Simulation summary

With r²SCAN+rVV10, we obtain for the reaction SnCl4 → SnCl3* + Cl* on a-Al₂O₃ slab with 7.2 surface OH per nm² (A = 1.11 nm² per cell) (remark: one patch of a glass that a learned potential made; other bonds change too; the slab has a lower form) a Sn–O separation at the saddle point for the bond that forms of 2.39 Å, a Cl–Al separation at the saddle point for the bond that forms of 2.16 Å, a Sn–Cl separation at the saddle point for the bond that breaks of 3.52 Å and a TS imaginary frequency (lower bound) of 45 cm-1.